r2SCAN gives La₃Cu₂Zn₉ (Immm, #71) a plasma energy ħω_p of 2.89 eV, an rms Fermi velocity ⟨v_F²⟩^(1/2) of 3.46 ×10⁵ m/s, a product of electrical resistivity ρ and carrier mean free path λ of 22.2 ×10⁻¹⁶ Ω m², a minimum plasma energy ħω_p of 2.55 eV, a largest intraband plasma frequency of 3.41 eV and a ρλ product along the best axis of 17.0 ×10⁻¹⁶ Ω m².